Relaxed structures from a DFT study of Cl on Te's site in ZnTe (F-43m)

They can include metastable forms and reference structures, such as a clean host or a free molecule. Learned potentials proposed many of the starting structures, and made any amorphous part.

A periodic cell (ClTe127Zn128, charge +1), relaxed in HSE06:
256
Lattice="-12.2927 12.2927 12.2927 12.2927 -12.2927 12.2927 12.2927 12.2927 -12.2927" pbc="T T T"
Zn 12.313 9.172 -9.171
Te 7.688 7.687 -7.687
Te 13.861 7.673 -7.673
Te 10.791 10.767 -7.714
Te 7.684 13.828 -7.682
Zn 9.236 9.216 -6.161
Zn 6.149 6.146 -6.146
Zn 12.286 6.141 -6.141
Zn 6.144 12.29 -6.144
Te 7.682 4.609 -4.609
Te 13.829 4.611 -4.61
Te 4.614 7.683 -4.611
Te 10.759 7.685 -4.612
Te 7.698 10.754 -4.624
Te 4.611 13.83 -4.609
Zn 6.148 3.072 -3.072
Zn 12.289 3.073 -3.073
Zn 18.431 3.078 -3.078
Zn 9.218 6.145 -3.073
Zn 15.361 6.143 -3.066
Zn 3.075 6.152 -3.073
Zn 6.155 9.219 -3.08
Zn 12.29 9.217 -3.063
Zn 3.075 12.291 -3.074
Zn 9.219 12.289 -3.071
Zn 6.147 15.366 -3.074
Zn 3.077 18.454 -3.057
Te 1.565 1.565 -1.565
Te 7.683 1.535 -1.535
Te 13.828 1.538 -1.538
Te 19.97 1.538 -1.539
Te 4.61 4.608 -1.535
Te 10.754 4.61 -1.536
Te 16.901 4.609 -1.534
Te 1.539 7.687 -1.538
Te 7.683 7.681 -1.537
Te 13.828 7.682 -1.533
Te 4.616 10.754 -1.543
Te 10.754 10.756 -1.534
Te 1.537 13.827 -1.538
Te 7.682 13.829 -1.539
Te 4.607 16.905 -1.533
Te 1.525 20.007 -1.501
Zn 6.166 -0.002 0.003
Zn 12.294 0.001 -0.001
Zn 18.421 0.007 -0.007
Zn 3.076 3.103 0.021
Zn 9.221 3.073 0.003
Zn 15.361 3.074 0
Zn 6.148 6.148 0.003
Zn 12.29 6.145 0.002
Zn 3.076 9.224 -0.001
Zn 9.219 9.217 0.002
Zn -0.001 12.291 -0.001
Zn 6.147 12.29 -0.003
Zn 3.076 15.356 -0.003
Zn 0.002 18.419 0.003
Te 7.692 -1.538 1.538
Te 13.83 -1.536 1.535
Te 19.956 -1.536 1.536
Te 4.577 1.499 1.526
Te 10.759 1.538 1.537
Te 16.898 1.538 1.539
Te 1.536 4.629 1.536
Te 7.668 4.594 1.539
Te 13.828 4.61 1.537
Te -1.539 7.687 1.539
Te 4.612 7.686 1.535
Te 10.75 7.676 1.538
Te 1.535 10.755 1.536
Te 7.682 10.755 1.535
Te -1.538 13.827 1.537
Te 4.61 13.826 1.535
Te 1.538 16.894 1.538
Te -1.501 20.008 1.526
Te -1.565 1.565 1.565
Cl 1.704 -1.703 1.707
Zn 6.181 -3.079 3.08
Zn 12.294 -3.071 3.071
Zn 18.423 -3.08 3.08
Zn 3.118 -0.023 3.12
Zn 9.229 0.003 3.076
Zn 15.361 0.001 3.077
Zn 21.481 -0.021 3.076
Zn 0.02 3.103 3.076
Zn 6.131 3.056 3.077
Zn 12.295 3.074 3.075
Zn 18.433 3.073 3.075
Zn 9.212 6.137 3.073
Zn 15.366 6.144 3.071
Zn -3.073 6.153 3.075
Zn 3.079 6.162 3.08
Zn -0.002 9.224 3.077
Zn 6.148 9.222 3.074
Zn 12.291 9.216 3.068
Zn -3.074 12.291 3.076
Zn 3.071 12.291 3.071
Zn 9.218 12.293 3.068
Zn -0.003 15.356 3.076
Zn 6.149 15.36 3.068
Zn 3.079 18.404 3.08
Zn -3.057 18.454 3.077
Te 7.695 -4.617 4.617
Te 13.83 -4.607 4.607
Te 4.619 -1.569 4.619
Te 10.76 -1.535 4.611
Te 16.899 -1.535 4.613
Te 1.525 1.5 4.578
Te 7.68 1.533 4.607
Te 13.831 1.543 4.616
Te -1.536 4.608 4.61
Te 4.605 4.603 4.605
Te 10.755 4.609 4.611
Te 16.902 4.612 4.614
Te -4.612 7.684 4.614
Te 1.535 7.686 4.613
Te 7.681 7.678 4.609
Te 13.828 7.68 4.606
Te -1.543 10.755 4.616
Te 4.607 10.755 4.607
Te 10.754 10.754 4.605
Te -4.609 13.83 4.611
Te 1.535 13.826 4.611
Te 7.684 13.827 4.608
Te -1.534 16.905 4.607
Te 4.617 16.891 4.617
Zn 6.148 -6.148 6.148
Zn 12.289 -6.138 6.138
Zn 9.226 -3.069 6.15
Zn 15.363 -3.074 6.149
Zn 12.295 0.003 6.148
Zn -3.072 3.072 6.149
Zn 3.076 3.056 6.131
Zn 9.22 3.074 6.147
Zn -6.146 6.146 6.149
Zn 0.002 6.148 6.149
Zn 6.146 6.143 6.146
Zn 12.295 6.144 6.144
Zn 3.074 9.222 6.149
Zn 9.22 9.218 6.14
Zn -6.144 12.29 6.144
Zn -0.003 12.29 6.148
Zn 6.138 12.296 6.138
Zn -3.075 15.366 6.147
Zn 3.068 15.36 6.15
Zn 3.08 -3.08 6.182
Zn 0.002 -0.003 6.167
Zn 6.151 0.006 6.152
Zn 15.366 3.08 6.155
Zn -3.08 9.22 6.155
Te 7.684 -7.683 7.683
Te 13.835 -7.672 7.672
Te 4.617 -4.617 7.695
Te 10.758 -4.608 7.684
Te 1.538 -1.538 7.692
Te 7.682 -1.536 7.682
Te 13.83 -1.535 7.683
Te -1.536 1.535 7.683
Te 4.607 1.533 7.68
Te 10.756 1.539 7.683
Te -4.609 4.609 7.683
Te 1.538 4.594 7.668
Te 7.683 4.61 7.683
Te 13.831 4.624 7.698
Te -7.688 7.688 7.689
Te -1.538 7.682 7.684
Te 4.609 7.679 7.681
Te 10.757 7.682 7.684
Te 7.672 10.75 7.672
Te -4.624 10.754 7.698
Te 1.535 10.756 7.683
Te -7.683 13.828 7.684
Te -1.539 13.829 7.683
Te 4.608 13.827 7.684
Zn 12.281 -9.188 9.188
Zn 9.214 -6.138 9.214
Zn 6.15 -3.068 9.226
Zn 12.293 -3.068 9.219
Zn 3.076 0.003 9.229
Zn 9.22 0.004 9.22
Zn 0.003 3.073 9.221
Zn 6.147 3.074 9.22
Zn 12.296 3.071 9.219
Zn -3.073 6.146 9.218
Zn 3.073 6.137 9.212
Zn 9.221 6.144 9.221
Zn -6.161 9.216 9.236
Zn 0.002 9.217 9.219
Zn 6.14 9.218 9.22
Zn 12.313 9.217 9.188
Zn -3.071 12.289 9.219
Zn 3.068 12.293 9.218
Zn 9.188 12.304 9.188
Te 1.538 7.677 10.75
Te 10.727 10.727 10.727
Te 10.754 -7.678 10.754
Te 7.684 -4.608 10.758
Te 4.611 -1.535 10.76
Te 10.755 -1.535 10.755
Te 1.537 1.538 10.759
Te 7.683 1.539 10.756
Te -1.537 4.61 10.754
Te 4.611 4.609 10.755
Te 10.757 4.61 10.757
Te -4.612 7.686 10.759
Te 7.684 7.682 10.757
Te -7.714 10.767 10.791
Te -1.534 10.756 10.755
Te 4.605 10.754 10.754
Zn 12.002 -12.003 12.002
Zn 9.188 -9.188 12.282
Zn 6.138 -6.138 12.289
Zn 12.286 -6.129 12.286
Zn 3.071 -3.071 12.294
Zn 9.219 -3.068 12.293
Zn -0.001 0.001 12.294
Zn 6.148 0.003 12.295
Zn -3.073 3.073 12.289
Zn 3.075 3.074 12.294
Zn 9.219 3.071 12.296
Zn -6.141 6.141 12.287
Zn 0.002 6.145 12.29
Zn 6.144 6.144 12.295
Zn -9.168 9.168 12.309
Zn -3.063 9.217 12.29
Zn 3.068 9.216 12.291
Zn 9.189 9.216 12.313
Te 7.672 -7.672 13.835
Te 4.607 -4.607 13.831
Te 1.535 -1.535 13.83
Te 7.683 -1.535 13.83
Te -1.538 1.538 13.828
Te 4.616 1.543 13.831
Te -4.611 4.611 13.829
Te 1.537 4.61 13.828
Te 7.698 4.624 13.831
Te -1.533 7.682 13.828
Te 4.607 7.68 13.828
Te -7.673 7.673 13.862
Zn 6.149 -3.074 15.363
Zn 3.077 0.002 15.361
Zn 0 3.074 15.361
Zn 6.155 3.08 15.366
Zn -3.067 6.143 15.361
Zn 3.071 6.144 15.366
Te 4.612 -1.535 16.899
Te 1.539 1.539 16.898
Te -1.535 4.609 16.901
Te 4.614 4.612 16.902
Zn 3.08 -3.08 18.423
Zn -0.007 0.007 18.421
Zn -3.078 3.078 18.431
Zn 3.075 3.073 18.433
Te 1.536 -1.536 19.955
Te -1.539 1.538 19.97
Zn 3.075 -0.021 21.481

A periodic cell (ClTe127Zn128, charge +1), relaxed in DD-r2SCAN (12.7% exact exchange):
256
Lattice="-12.2229 12.2229 12.2229 12.2229 -12.2229 12.2229 12.2229 12.2229 -12.2229" pbc="T T T"
Zn 12.242 9.127 -9.127
Te 10.731 10.707 -7.671
Te 7.645 7.644 -7.644
Te 13.781 7.636 -7.636
Te 7.64 13.75 -7.638
Zn 6.114 6.111 -6.111
Zn 12.217 6.109 -6.109
Zn 9.184 9.163 -6.127
Zn 6.109 12.22 -6.108
Te 7.639 4.583 -4.583
Te 13.75 4.586 -4.586
Te 4.588 7.639 -4.585
Te 10.699 7.642 -4.586
Te 7.655 10.693 -4.598
Te 4.584 13.751 -4.582
Zn 6.114 3.055 -3.055
Zn 12.22 3.056 -3.056
Zn 18.328 3.059 -3.059
Zn 3.057 6.117 -3.055
Zn 9.167 6.111 -3.056
Zn 6.121 9.167 -3.063
Zn 3.058 12.22 -3.056
Zn 9.166 12.219 -3.053
Zn 6.111 15.278 -3.056
Zn 15.274 6.108 -3.049
Zn 12.22 9.164 -3.045
Zn 3.059 18.349 -3.038
Te 1.559 1.548 -1.547
Te 7.64 1.526 -1.526
Te 13.749 1.53 -1.53
Te 19.859 1.527 -1.527
Te 4.585 4.582 -1.527
Te 10.693 4.584 -1.528
Te 16.805 4.582 -1.525
Te 1.53 7.643 -1.529
Te 7.641 7.638 -1.529
Te 13.749 7.638 -1.524
Te 4.59 10.693 -1.534
Te 10.694 10.694 -1.524
Te 1.528 13.747 -1.528
Te 7.639 13.751 -1.529
Te 4.58 16.809 -1.523
Te 1.516 19.894 -1.491
Zn 6.132 -0.002 0.003
Zn 12.225 0.001 -0.001
Zn 18.317 0.005 -0.005
Zn 3.06 3.086 0.02
Zn 9.169 3.056 0.004
Zn 15.274 3.056 0.001
Zn 6.114 6.113 0.003
Zn 12.22 6.109 0.003
Zn 3.059 9.171 -0.001
Zn 9.167 9.164 0.003
Zn -0.001 12.22 -0.001
Zn 6.113 12.22 -0.002
Zn 3.058 15.268 -0.002
Zn 0.002 18.313 0.003
Te 7.648 -1.529 1.53
Te 13.751 -1.527 1.527
Te 19.843 -1.528 1.528
Te 4.551 1.491 1.517
Te 10.698 1.529 1.529
Te 16.802 1.529 1.531
Te 1.527 4.602 1.528
Te 7.624 4.567 1.53
Te 13.749 4.583 1.529
Te -1.53 7.643 1.531
Te 4.586 7.642 1.527
Te 10.688 7.632 1.53
Te 1.527 10.694 1.527
Te 7.639 10.694 1.527
Te -1.529 13.747 1.529
Te 4.585 13.746 1.528
Te 1.529 16.797 1.53
Te -1.491 19.894 1.517
Te -1.548 1.548 1.559
Cl 1.667 -1.668 1.669
Zn 6.145 -3.062 3.062
Zn 12.225 -3.055 3.055
Zn 18.319 -3.063 3.063
Zn 3.094 -0.02 3.095
Zn 9.177 0.002 3.059
Zn 15.274 0.001 3.06
Zn 21.359 -0.02 3.06
Zn 6.095 3.038 3.059
Zn 0.019 3.086 3.06
Zn 12.225 3.056 3.059
Zn 18.328 3.055 3.058
Zn -3.056 6.117 3.058
Zn 3.062 6.126 3.063
Zn 9.159 6.101 3.056
Zn 15.279 6.109 3.054
Zn -0.002 9.171 3.06
Zn 6.114 9.169 3.057
Zn 12.221 9.163 3.052
Zn -3.056 12.22 3.058
Zn 3.054 12.22 3.055
Zn 9.166 12.222 3.052
Zn -0.003 15.268 3.059
Zn 6.114 15.272 3.052
Zn -3.038 18.35 3.059
Zn 3.061 18.3 3.062
Te 7.649 -4.59 4.591
Te 13.751 -4.583 4.583
Te 4.586 -1.559 4.587
Te 10.698 -1.527 4.585
Te 16.803 -1.527 4.587
Te 1.516 1.491 4.552
Te 7.636 1.524 4.581
Te 13.752 1.534 4.591
Te -1.527 4.582 4.585
Te 4.578 4.577 4.579
Te 10.693 4.582 4.585
Te 16.806 4.585 4.588
Te -4.586 7.639 4.588
Te 1.526 7.642 4.587
Te 7.637 7.635 4.584
Te 13.749 7.636 4.581
Te -1.534 10.693 4.591
Te 4.582 10.694 4.583
Te 10.693 10.692 4.58
Te 1.527 13.746 4.585
Te 7.64 13.748 4.583
Te -4.582 13.752 4.585
Te -1.524 16.809 4.581
Te 4.59 16.795 4.591
Zn 6.113 -6.114 6.114
Zn 12.22 -6.106 6.106
Zn 3.061 -3.062 6.146
Zn 9.173 -3.052 6.115
Zn 15.276 -3.057 6.114
Zn 0.002 -0.002 6.133
Zn 6.113 0.005 6.114
Zn 12.225 0.002 6.113
Zn 3.059 3.038 6.096
Zn -3.055 3.055 6.115
Zn 9.166 3.056 6.112
Zn 15.278 3.063 6.121
Zn -6.112 6.111 6.115
Zn 0.002 6.114 6.115
Zn 6.111 6.108 6.112
Zn 12.225 6.108 6.11
Zn -3.064 9.167 6.121
Zn 3.056 9.169 6.114
Zn 9.167 9.165 6.106
Zn -6.109 12.22 6.109
Zn -0.003 12.22 6.113
Zn 6.105 12.225 6.106
Zn -3.056 15.278 6.112
Zn 3.051 15.272 6.115
Te 7.64 -7.641 7.641
Te 13.756 -7.633 7.633
Te 10.697 -4.583 7.641
Te 1.529 -1.529 7.649
Te 7.636 -1.528 7.637
Te 13.751 -1.527 7.64
Te -1.527 1.527 7.641
Te 4.58 1.524 7.637
Te 10.694 1.529 7.639
Te -4.584 4.583 7.64
Te 1.529 4.567 7.625
Te 7.639 4.583 7.64
Te -7.644 7.644 7.646
Te -1.529 7.638 7.641
Te 4.583 7.635 7.638
Te 10.696 7.638 7.641
Te 1.526 10.694 7.64
Te 7.632 10.689 7.633
Te -7.638 13.749 7.64
Te 4.582 13.748 7.641
Te -1.53 13.751 7.639
Te 4.59 -4.591 7.65
Te 13.752 4.598 7.656
Te -4.599 10.693 7.656
Zn 12.214 -9.143 9.143
Zn 12.242 9.163 9.137
Zn 9.143 12.231 9.144
Zn 9.163 -6.106 9.164
Zn 6.114 -3.052 9.174
Zn 12.223 -3.052 9.167
Zn 3.058 0.002 9.178
Zn 9.166 0.002 9.167
Zn 0.003 3.056 9.17
Zn 6.111 3.056 9.167
Zn 12.226 3.053 9.167
Zn -3.056 6.111 9.167
Zn 3.055 6.102 9.16
Zn 9.168 6.108 9.169
Zn -6.127 9.163 9.185
Zn 0.002 9.164 9.167
Zn 6.105 9.165 9.168
Zn -3.054 12.219 9.167
Zn 3.051 12.222 9.167
Te 10.695 -7.637 10.695
Te 7.64 -4.583 10.697
Te 4.584 -1.527 10.699
Te 10.692 -1.527 10.693
Te 1.528 1.529 10.698
Te 7.638 1.529 10.695
Te -1.529 4.584 10.694
Te 4.584 4.582 10.694
Te 10.696 4.582 10.697
Te -4.587 7.642 10.699
Te 1.529 7.632 10.689
Te 7.64 7.638 10.696
Te -7.671 10.707 10.732
Te -1.525 10.694 10.694
Te 4.579 10.692 10.694
Te 10.675 10.663 10.676
Zn 11.961 -11.962 11.962
Zn 9.143 -9.143 12.214
Zn 6.105 -6.106 12.22
Zn 12.217 -6.095 12.218
Zn 3.054 -3.055 12.226
Zn 9.166 -3.052 12.223
Zn -0.001 0.001 12.225
Zn 6.112 0.002 12.226
Zn -3.057 3.056 12.221
Zn 3.058 3.056 12.226
Zn 9.166 3.053 12.226
Zn -6.11 6.109 12.218
Zn 0.002 6.11 12.221
Zn 6.109 6.108 12.226
Zn -9.127 9.126 12.242
Zn -3.046 9.164 12.221
Zn 3.051 9.163 12.222
Zn 9.136 9.162 12.243
Te 7.632 -7.633 13.757
Te 4.582 -4.583 13.752
Te 1.526 -1.527 13.752
Te 7.639 -1.527 13.752
Te -1.53 1.53 13.75
Te 4.59 1.534 13.753
Te -4.587 4.586 13.751
Te 1.528 4.583 13.75
Te 7.655 4.598 13.753
Te -7.637 7.636 13.782
Te -1.525 7.638 13.75
Te 4.58 7.636 13.75
Zn 6.113 -3.057 15.277
Zn 3.059 0.001 15.274
Zn 0 3.056 15.275
Zn 6.121 3.063 15.279
Zn -3.05 6.108 15.275
Zn 3.053 6.109 15.28
Te 4.586 -1.527 16.804
Te 1.53 1.529 16.803
Te -1.526 4.582 16.806
Te 4.587 4.585 16.806
Zn 3.062 -3.063 18.319
Zn -0.006 0.005 18.318
Zn -3.06 3.059 18.329
Zn 3.057 3.055 18.329
Te 1.527 -1.528 19.844
Te -1.528 1.527 19.86
Zn 3.06 -0.02 21.36

A periodic cell (ClTe127Zn128, charge +1), relaxed in r2SCAN:
256
Lattice="-12.2286 12.2286 12.2286 12.2286 -12.2286 12.2286 12.2286 12.2286 -12.2286" pbc="T T T"
Zn 12.248 9.132 -9.131
Te 10.736 10.712 -7.674
Te 7.648 7.647 -7.647
Te 13.788 7.64 -7.639
Te 7.643 13.756 -7.641
Zn 6.117 6.114 -6.114
Zn 12.223 6.113 -6.113
Zn 9.189 9.168 -6.13
Zn 6.112 12.226 -6.111
Te 7.643 4.585 -4.585
Te 13.756 4.589 -4.589
Te 4.589 7.643 -4.587
Te 10.704 7.646 -4.588
Te 7.658 10.698 -4.6
Te 4.586 13.758 -4.584
Zn 6.117 3.056 -3.056
Zn 12.225 3.058 -3.058
Zn 18.337 3.06 -3.06
Zn 3.058 6.119 -3.057
Zn 9.171 6.114 -3.057
Zn 15.281 6.111 -3.05
Zn 6.124 9.171 -3.064
Zn 3.059 12.226 -3.057
Zn 9.171 12.225 -3.054
Zn 6.114 15.286 -3.057
Zn 12.226 9.168 -3.047
Zn 3.06 18.359 -3.039
Te 1.56 1.548 -1.548
Te 7.644 1.527 -1.527
Te 13.756 1.53 -1.53
Te 19.868 1.528 -1.528
Te 4.587 4.585 -1.528
Te 10.698 4.586 -1.528
Te 16.813 4.584 -1.526
Te 1.531 7.647 -1.53
Te 7.644 7.641 -1.529
Te 13.756 7.641 -1.524
Te 4.592 10.698 -1.535
Te 10.699 10.699 -1.525
Te 1.529 13.754 -1.529
Te 7.642 13.757 -1.53
Te 4.582 16.817 -1.524
Te 1.516 19.902 -1.492
Zn 6.135 -0.002 0.003
Zn 12.23 0.001 -0.001
Zn 18.326 0.005 -0.005
Zn 3.061 3.087 0.02
Zn 9.173 3.057 0.004
Zn 15.281 3.057 0
Zn 6.117 6.116 0.003
Zn 12.226 6.112 0.003
Zn 3.061 9.176 -0.001
Zn 9.171 9.169 0.003
Zn -0.001 12.226 -0.001
Zn 6.116 12.226 -0.002
Zn 3.06 15.275 -0.002
Zn 0.002 18.321 0.003
Te 7.652 -1.53 1.53
Te 13.757 -1.528 1.528
Te 19.852 -1.529 1.529
Te 4.554 1.492 1.517
Te 10.703 1.529 1.529
Te 16.809 1.53 1.531
Te 1.528 4.604 1.529
Te 7.628 4.569 1.531
Te 13.756 4.585 1.53
Te -1.531 7.647 1.531
Te 4.589 7.646 1.528
Te 10.693 7.636 1.531
Te 1.527 10.699 1.528
Te 7.643 10.699 1.528
Te -1.53 13.754 1.529
Te 4.587 13.753 1.528
Te 1.529 16.804 1.53
Te -1.493 19.903 1.517
Te -1.549 1.548 1.561
Cl 1.664 -1.665 1.666
Zn 6.148 -3.063 3.063
Zn 12.23 -3.056 3.057
Zn 18.327 -3.064 3.064
Zn 3.095 -0.02 3.096
Zn 9.181 0.002 3.06
Zn 15.281 0.001 3.061
Zn 21.369 -0.02 3.062
Zn 6.098 3.039 3.061
Zn 0.019 3.088 3.062
Zn 12.231 3.057 3.06
Zn 18.337 3.057 3.059
Zn -3.057 6.119 3.059
Zn 3.063 6.129 3.064
Zn 9.163 6.104 3.058
Zn 15.286 6.111 3.055
Zn -0.002 9.176 3.061
Zn 6.117 9.174 3.059
Zn 12.227 9.167 3.053
Zn -3.058 12.226 3.06
Zn 3.056 12.226 3.056
Zn 9.17 12.228 3.053
Zn -0.003 15.275 3.06
Zn 6.117 15.279 3.054
Zn 3.062 18.309 3.063
Zn -3.039 18.359 3.061
Te 7.653 -4.593 4.593
Te 13.758 -4.585 4.585
Te 4.588 -1.56 4.589
Te 10.703 -1.528 4.588
Te 16.811 -1.528 4.589
Te 1.516 1.492 4.555
Te 7.64 1.524 4.583
Te 13.759 1.535 4.593
Te -1.528 4.585 4.588
Te 4.581 4.58 4.582
Te 10.699 4.584 4.587
Te 16.814 4.587 4.59
Te -4.588 7.643 4.59
Te 1.527 7.646 4.589
Te 7.641 7.638 4.586
Te 13.756 7.639 4.583
Te -1.535 10.698 4.593
Te 4.584 10.699 4.585
Te 10.698 10.697 4.582
Te -4.584 13.758 4.587
Te 1.527 13.753 4.587
Te 7.644 13.755 4.585
Te -1.525 16.817 4.583
Te 4.592 16.803 4.593
Zn 6.116 -6.117 6.117
Zn 12.225 -6.109 6.109
Zn 3.062 -3.063 6.148
Zn 9.177 -3.053 6.118
Zn 15.283 -3.059 6.117
Zn 0.002 -0.002 6.136
Zn 6.115 0.005 6.116
Zn 12.231 0.002 6.116
Zn 3.06 3.039 6.099
Zn -3.057 3.056 6.118
Zn 9.171 3.057 6.115
Zn 15.286 3.064 6.124
Zn -6.115 6.114 6.118
Zn 0.002 6.116 6.118
Zn 6.114 6.111 6.115
Zn 12.231 6.111 6.112
Zn -3.065 9.171 6.124
Zn 3.058 9.174 6.117
Zn 9.171 9.17 6.109
Zn -6.112 12.225 6.112
Zn -0.003 12.225 6.116
Zn 6.109 12.231 6.109
Zn -3.058 15.286 6.115
Zn 3.053 15.279 6.118
Te 7.644 -7.644 7.645
Te 13.762 -7.637 7.637
Te 10.701 -4.585 7.645
Te 7.639 -1.528 7.64
Te 13.757 -1.528 7.644
Te -1.528 1.527 7.645
Te 4.582 1.525 7.641
Te 10.699 1.53 7.643
Te -4.586 4.585 7.644
Te 1.53 4.57 7.629
Te 7.643 4.585 7.644
Te -7.648 7.647 7.649
Te -1.53 7.641 7.645
Te 4.585 7.639 7.642
Te 10.7 7.641 7.644
Te 1.527 10.699 7.644
Te 7.636 10.695 7.637
Te -7.642 13.756 7.644
Te -1.531 13.757 7.643
Te 4.584 13.755 7.645
Te 4.592 -4.593 7.654
Te 1.529 -1.53 7.653
Te 13.759 4.6 7.659
Te -4.601 10.698 7.659
Zn 12.219 -9.149 9.149
Zn 12.248 9.167 9.141
Zn 9.149 12.237 9.15
Zn 9.167 -6.109 9.168
Zn 6.117 -3.053 9.178
Zn 12.228 -3.053 9.171
Zn 3.059 0.002 9.182
Zn 9.17 0.003 9.171
Zn 0.003 3.057 9.174
Zn 6.114 3.057 9.172
Zn 12.232 3.054 9.172
Zn -3.058 6.114 9.172
Zn 3.057 6.104 9.164
Zn 9.172 6.111 9.173
Zn -6.131 9.168 9.19
Zn 0.002 9.169 9.172
Zn 6.109 9.17 9.172
Zn -3.055 12.225 9.171
Zn 3.052 12.228 9.171
Te 10.7 -7.64 10.7
Te 7.644 -4.585 10.702
Te 4.586 -1.528 10.704
Te 10.697 -1.528 10.698
Te 1.528 1.53 10.704
Te 7.642 1.53 10.7
Te -1.529 4.586 10.699
Te 4.586 4.584 10.7
Te 10.701 4.584 10.702
Te -4.589 7.646 10.704
Te 1.53 7.636 10.694
Te 7.643 7.641 10.701
Te -7.674 10.712 10.736
Te -1.526 10.699 10.699
Te 4.581 10.697 10.699
Te 10.68 10.668 10.681
Zn 11.971 -11.972 11.972
Zn 9.149 -9.149 12.22
Zn 6.108 -6.109 12.226
Zn 12.223 -6.098 12.223
Zn 3.055 -3.056 12.231
Zn 9.17 -3.053 12.229
Zn -0.001 0.001 12.231
Zn 6.115 0.002 12.232
Zn -3.059 3.058 12.226
Zn 3.059 3.057 12.232
Zn 9.171 3.054 12.232
Zn -6.114 6.113 12.224
Zn 0.002 6.113 12.227
Zn 6.112 6.111 12.232
Zn -9.131 9.131 12.247
Zn -3.047 9.168 12.227
Zn 3.052 9.167 12.228
Zn 9.14 9.167 12.249
Te 7.636 -7.637 13.762
Te 4.584 -4.585 13.758
Te 1.527 -1.528 13.758
Te 7.643 -1.528 13.758
Te -1.531 1.531 13.757
Te 4.592 1.535 13.76
Te -4.59 4.589 13.757
Te 1.529 4.585 13.757
Te 7.659 4.6 13.76
Te -7.64 7.639 13.789
Te -1.525 7.641 13.757
Te 4.582 7.64 13.757
Zn 6.116 -3.059 15.284
Zn 3.061 0.001 15.282
Zn 0 3.058 15.282
Zn 6.124 3.064 15.287
Zn -3.051 6.111 15.282
Zn 3.054 6.112 15.288
Te 4.588 -1.528 16.811
Te 1.53 1.53 16.81
Te -1.527 4.584 16.814
Te 4.589 4.587 16.815
Zn 3.063 -3.064 18.328
Zn -0.006 0.005 18.327
Zn -3.061 3.061 18.338
Zn 3.058 3.057 18.338
Te 1.528 -1.529 19.853
Te -1.529 1.528 19.869
Zn 3.061 -0.02 21.37
